DFT results

ωB97X-D3(BJ) gives gaseous CoCp(C2Me2) (name: (2-butyne)(cyclopentadienyl)cobalt) (remark: a ground state's spin is unsure) a smallest cobalt–carbon internuclear separation (central atom to ligand) of 1.904 angstrom, a longest Co(center)–C(ligand) distance of 2.287 angstrom and a C2Me2-Co-Cp angle of 179 degrees.
r²SCAN gives an O atom (bonded to 1 In, 1 Ga and 2 Zn; to 2 Ga and 1 Zn without the defect; 3.62 Å from the defect) at interstitial H (charge -1; as a hydroxyl; nearest metals Ga at 2.3 Å, In at 2.5 Å, Ga at 2.5 Å, In at 2.6 Å and In at 2.9 Å) in amorphous In-Ga-Zn oxide (In:Ga:Zn = 3:2:1) (remark: such values missed their lab check; a learned potential made the glass; metals trap two of the electrons, and in HSE06 such forms are almost never as stable as charge +1; includes a lasting rearrangement of the glass) a ¹⁷O quadrupole coupling C_Q (eQV_zz/h) of 3.14 MHz and an asymmetry parameter η of the electric field gradient tensor of 0.41.